Simulation summary

harmonic transition-state theory on rev-vdW-DF2 run on the reaction HCOOH* → COOH* + H* on Mo(111) (remark: this method missed its lab check on barriers) finished: 200 °C forward rate constant, log10(k/s⁻¹) = 9.8, 300 °C forward rate constant, log10(k/s⁻¹) = 10.3, 400 °C forward rate constant, log10(k/s⁻¹) = 10.7, lg(k_rev/s⁻¹) at 300 °C, site-normalised, unit coverages = 6.3, log10 of the reactive sticking coefficient at 300 °C = 0.0
harmonic transition-state theory on RPBE//rev-vdW-DF2 run on the reaction CH3C(C)C* → CH3CC* + C* on Ir(111) finished: 200 °C forward rate constant, log10(k/s⁻¹) = 2.3, 300 °C forward rate constant, log10(k/s⁻¹) = 4.3, 400 °C forward rate constant, log10(k/s⁻¹) = 5.7, lg(k_rev/s⁻¹) at 300 °C, site-normalised, unit coverages = 4.3
harmonic transition-state theory on r2SCAN+rVV10//rev-vdW-DF2 run on CO₂(ads) → CO(ads) + O(ads) on the Ru(101̄1) surface (remark: the same calculation in rev-vdW-DF2 missed its lab check on barriers) finished: 200 °C forward rate constant, log10(k/s⁻¹) = 10.1, 300 °C forward rate constant, log10(k/s⁻¹) = 10.8, 400 °C forward rate constant, log10(k/s⁻¹) = 11.2, lg(k_rev/s⁻¹) at 300 °C, site-normalised, unit coverages = -1.0, log10 of the reactive sticking coefficient at 300 °C = 0.0
harmonic transition-state theory on rev-vdW-DF2 run on BHCl(ads) → BH(ads) + Cl(ads) on the Rh(111) surface (remark: this method missed its lab check on barriers) finished: 200 °C forward rate constant, log10(k/s⁻¹) = 11.6, 300 °C forward rate constant, log10(k/s⁻¹) = 11.7, 400 °C forward rate constant, log10(k/s⁻¹) = 11.9, lg(k_rev/s⁻¹) at 300 °C, site-normalised, unit coverages = 4.8
harmonic transition-state theory on optB88-vdW//rev-vdW-DF2 run on CH₃C(CH)CH₃(ads) → CH₃C(CH)CH₂(ads) + H(ads) on hexagonal MoSi₂(101̄1) (Si termination) (remark: the same calculation in rev-vdW-DF2 missed its lab check on barriers; the barrier may be too low, as DFT didn't follow the whole path) finished: 200 °C forward rate constant, log10(k/s⁻¹) = 3.1, 300 °C forward rate constant, log10(k/s⁻¹) = 4.8, 400 °C forward rate constant, log10(k/s⁻¹) = 6.1, lg(k_rev/s⁻¹) at 300 °C, site-normalised, unit coverages = 1.6
harmonic transition-state theory on RPBE//rev-vdW-DF2 run on reaction (Cp)* → cyclo[CCHCHCHCH]* + H* on Al/Ni-terminated NiAl(110) precovered with 12.8 Al per nm², periodic surface cell of 0.94 square nanometres (remark: the surface itself rearranges) finished: 200 °C forward rate constant, log10(k/s⁻¹) = -5.8, 300 °C forward rate constant, log10(k/s⁻¹) = -2.6, 400 °C forward rate constant, log10(k/s⁻¹) = -0.3
harmonic transition-state theory on rev-vdW-DF2 run on reaction Ti(N(CH3)2)3(Cp)* → Ti(N(CH3)2)2(Cp)* + N(CH3)2* on Al-terminated γ-TiAl(110) (remark: this method missed its lab check on barriers) finished: 200 °C forward rate constant, log10(k/s⁻¹) = 3.8, 300 °C forward rate constant, log10(k/s⁻¹) = 5.1, 400 °C forward rate constant, log10(k/s⁻¹) = 6.0, lg(k_rev/s⁻¹) at 300 °C, site-normalised, unit coverages = -7.3, log10 of the reactive sticking coefficient at 300 °C = -6.7
harmonic transition-state theory on optB88-vdW//rev-vdW-DF2 run on elementary step TiI₄* + AlI₃* → AlI₄* + TiI₃* on Al-terminated Al₃Ti(110) (remark: the same calculation in rev-vdW-DF2 missed its lab check on barriers; the program warned about an electronic state; close to its periodic image, so may depend on the cell's size; only an estimate, as no saddle converged; further bonds break past the saddle) finished: log10 of the forward rate constant in s⁻¹ at 200 °C, per site at unit coverages = -1.6, log10 of the forward rate constant in s⁻¹ at 300 °C, per site at unit coverages = 1.0, log10 of the forward rate constant in s⁻¹ at 400 °C, per site at unit coverages = 2.9
harmonic transition-state theory on r2SCAN+rVV10//rev-vdW-DF2 run on splitting of chemisorbed Al(CH₃)ClI into adsorbed Al(CH₃)I and a chlorine adatom on Al-terminated θ-CuAl₂(001) (remark: the same calculation in rev-vdW-DF2 missed its lab check on barriers) finished: 200 °C forward rate constant, log10(k/s⁻¹) = 8.8, 300 °C forward rate constant, log10(k/s⁻¹) = 9.6, 400 °C forward rate constant, log10(k/s⁻¹) = 10.1, lg(k_rev/s⁻¹) at 300 °C, site-normalised, unit coverages = 10.1, log10 of the reactive sticking coefficient at 300 °C = 0.0
harmonic transition-state theory on RPBE//rev-vdW-DF2 run on reaction Al(CH3CH(CH2)CH3)3Cl* + CoCl* → Al(CH3CH(CH2)CH3)2Cl* + Co(CH3CH(CH2)CH3)Cl* on Al/Co-terminated CoAl(110) (remark: the program warned about an electronic state; may include the slab's own magnetism; further bonds break past the saddle) finished: log10 of the forward rate constant in s⁻¹ at 200 °C, per site at unit coverages = 4.3, log10 of the forward rate constant in s⁻¹ at 300 °C, per site at unit coverages = 5.7, log10 of the forward rate constant in s⁻¹ at 400 °C, per site at unit coverages = 6.8, lg(k_rev/s⁻¹) at 300 °C, site-normalised, unit coverages = 4.4
harmonic transition-state theory on r2SCAN+rVV10//rev-vdW-DF2 run on reaction NbCp(CO)4* → Nb(cyclo[CCHCHCHCH])(CO)4* + H* on Si-terminated NbSi2(10-12) precovered with 15.6 Nb per nm², periodic surface cell of 2.05 square nanometres (remark: the same calculation in rev-vdW-DF2 missed its lab check on clean surfaces' barriers; the surface itself rearranges; it may split as it lands; the barrier may be too high, as the path starts above the reactants' lowest state; may be too fast, as any rise to the separated fragments isn't counted) finished: 200 °C forward rate constant, log10(k/s⁻¹) = -9.0, 300 °C forward rate constant, log10(k/s⁻¹) = -5.0, 400 °C forward rate constant, log10(k/s⁻¹) = -2.2
harmonic transition-state theory on RPBE//rev-vdW-DF2 run on reaction CH2C* → CH2* + C* on Si-terminated TiSi(210) (axes b < c < a) finished: 200 °C forward rate constant, log10(k/s⁻¹) = -7.0, 300 °C forward rate constant, log10(k/s⁻¹) = -3.5, 400 °C forward rate constant, log10(k/s⁻¹) = -1.1